formula	symmetry	theory	mean atomic volume [Å^3/atom]
ordered Hf0.5Zr0.5Nb2Al4	P4/mmm, tetragonal	DFT (r2SCAN)	17